{"formula": "freestanding 5-cation-layer (001) slab cleaved from bulk C2/m β-Ga2O3", "case": "hkl relative to a 12.2 Å × 3.0 Å × 5.8 Å cell, unpassivated", "xc": "r²SCAN on r²SCAN+rVV10 geometries", "remark": "not checked against measurements", "surface energy γ (mean of both faces) [J/m2]": 1.55, "energy relative to the bulk β (C2/m) phase [meV per cation]": 361.2, "unsigned vacuum potential jump ΔV_vac between opposite faces [eV]": 0.15}
{"formula": "a free-standing (210) film of 14 cation layers cut from rock salt (Fm-3m) MgO", "case": "bare", "xc": "one-shot HSE06 on r²SCAN+rVV10 orbitals and geometries", "remark": "not checked against measurements", "surface energy γ (mean of both faces) [J/m2]": 1.74, "energy relative to the bulk rock salt (Fm-3m) phase [meV per cation]": 303.9}
{"formula": "Rh", "sg": "Fm-3m", "case": "(100) surface, unreconstructed", "xc": "GGA-PBEsol", "remark": "not checked against measurements", "surface energy γ [J/m2]": 2.85}
{"formula": "MoSi2", "sg": "I4/mmm", "case": "(100) surface, axes: 3.2 × 3.2 × 7.9 Å", "xc": "RPBE//rev-vdW-DF2", "remark": "not checked against measurements", "surface energy γ [J/m2]": 2.47}
{"formula": "c-ZrO2 (100) slab in vacuum (Fm-3m, 8 cation layers)", "case": "unpassivated, symmetry enforced", "xc": "PBEsol on r²SCAN+rVV10 geometries", "remark": "not checked against measurements; keeps its phase only while its symmetry is held", "surface energy γ (mean of both faces) [J/m2]": 2.25, "energy measured from that of the bulk P21/c monoclinic structure [meV per cation]": 596.5, "unsigned vacuum potential jump ΔV_vac between opposite faces [eV]": 0.00}
{"formula": "IrSi (iridium monosilicide)", "sg": "Pnma, no. 62", "case": "(101) slab, outer planes as cut: Si/Si/Si/Ir2 at depths of 0.0/1.0/1.5/1.7 Å, axes: 5.6 × 3.3 × 6.3 Å", "xc": "optB88-vdW//rev-vdW-DF2", "remark": "not checked against measurements", "surface energy γ (at mid-range chemical potentials) [J/m2]": 2.32}
{"formula": "free-standing TiO2(110) thin film (rutile, P42/mnm, 4 cation layers)", "case": "2×1 in-plane cell, uptake of 1 H2O per face per 38 Å²", "xc": "PBEsol on r²SCAN+rVV10 geometries", "remark": "the same calculation in r2SCAN+rVV10 missed its lab check", "surface energy γ (mean of both faces, relative to the crystal and free H2O at 0 K) [J/m2]": 0.17, "reaction energy per H2O taken up by the bare film (negative if exothermic) [eV]": -0.832}
{"formula": "Ni2Al3", "sg": "P-3m1", "case": "(01-11) surface, outer planes as cut: Ni/Al/Al/Ni at depths of 0.0/0.4/1.4/1.8 Å, axes: 4.0 × 4.0 × 4.9 Å", "xc": "r²SCAN+rVV10//rev-vdW-DF2", "remark": "not checked against measurements", "surface energy γ (at mid-range chemical potentials) [J/m2]": 2.91}
{"formula": "free-standing (011) slab of polar orthorhombic (Pca21) HfO2 with 8 cation layers", "case": "polar c axis, -3% in-plane biaxial strain, 1 OH⁻ on the P+ face and 1 H⁺ on the P− face per 35 Å²", "xc": "r²SCAN on r²SCAN+rVV10 geometries", "remark": "not checked against measurements; it may have no barrier to the lower form; only metastable", "surface energy γ (mean of both faces, relative to the equally strained crystal and free H2O at 0 K) [J/m2]": 1.19, "energy relative to the bulk monoclinic (P21/c) phase without strain and free H2O at 0 K [meV per cation]": 478.3, "reaction energy ΔE per +/− charge pair deposited on the surfaces of the adsorbate-free slab, with H2O as reactant (negative if downhill) [eV]": -4.463}
{"formula": "TiN (titanium mononitride)", "sg": "Fm-3m, no. 225", "case": "(223) slab, unreconstructed stepped surface with N-terminated (111) terraces, edge termination ranked second in stability by PBEsol at midpoint chemical potentials, minimum coordination number 3 (on Ti), N-deficient by 1.3 atoms per period vs. bulk and terraces", "xc": "r²SCAN+rVV10 on rescaled PBEsol geometries", "remark": "not checked against measurements; a single point with large forces left, so relaxing it would change the energy; run without spin, though a magnetic state lies lower", "surface energy γ (chemical potentials midway between the pure elements' limits) [J/m2]": 3.35}
{"formula": "isolated ZnO(0001) slab of 3 cation planes built from the P6_3mc wurtzite phase", "case": "(2×2) cell, F⁻(ads) on the + face, H⁺(ads) on the − face, 2 of each per 36 Å²", "xc": "PBEsol on r²SCAN+rVV10 geometries", "remark": "not checked against measurements", "surface energy γ (mean of both faces, relative to the crystal and free HF at 0 K) [J/m2]": 0.32, "E − E(bulk P63mc wurtzite + free HF) at 0 K [meV per cation]": 121.9}
{"formula": "free-standing (110) slab of polar orthorhombic (Pca21) Hf0.5Zr0.5O2 with 6 cation layers", "case": "polar axis along c, alternating Hf and Zr planes, clean surfaces", "xc": "HSE06 on r²SCAN+rVV10 geometries", "remark": "not checked against measurements", "surface energy γ (mean of both faces) [J/m2]": 1.57, "energy measured from that of the bulk P21/c monoclinic structure [meV per cation]": 669.6, "bulk energy of the parent phase with respect to monoclinic P21/c bulk [meV per cation]": 67.1, "unsigned vacuum potential jump ΔV_vac between opposite faces [eV]": 0.01}
{"formula": "unsupported monoclinic θ-Al2O3(100) film (C2/m, 6 cation layers)", "case": "indexing cell 11.8 × 2.9 × 5.6 Å, surface cell 2×1, HCl coverage per face: 2 per 33 Å²", "xc": "r²SCAN on r²SCAN+rVV10 geometries", "remark": "not checked against measurements", "surface energy γ (mean of both faces, relative to the crystal and free HCl at 0 K) [J/m2]": 0.36, "total energy minus the energies of α-phase bulk (corundum, R-3c) and isolated HCl at 0 K [meV per cation]": 115.4, "energy of the crystal that it was cut from relative to the bulk α (corundum, R-3c) phase [meV per cation]": 54.6, "reaction energy per HCl taken up by the bare film (negative if exothermic) [eV]": -0.445}
{"formula": "W (tungsten)", "sg": "Im-3m, no. 229", "case": "(4 3 -1) surface, off-cut from (110), not reconstructed", "xc": "GGA-PBEsol", "remark": "not checked against measurements", "surface energy γ [J/m2]": 3.82}
{"formula": "Pb (metallic lead)", "sg": "Fm-3m, no. 225", "case": "(111) slab, no reconstruction", "xc": "r²SCAN+rVV10 on rescaled PBEsol geometries", "remark": "not checked against measurements", "surface energy γ [J/m2]": 0.47, "observed": "Pb (Fm-3m): mean surface energy = 0.61 J/m²"}
{"formula": "Mo (molybdenum)", "sg": "Im-3m, no. 229", "case": "(100) slab, no reconstruction", "xc": "RPBE on rescaled PBEsol geometries", "remark": "not checked against measurements", "surface energy γ [J/m2]": 3.04, "observed": "Mo (Im-3m): mean surface energy = 1.96 J/m² (solid at melting point)"}